DFT-PBEsol run on MnFe3Si4 (manganese iron silicide) (R3) (remark: doubtful: the smearing may have much effect on the result) finished: magnetic moment = 0.11 μB/atom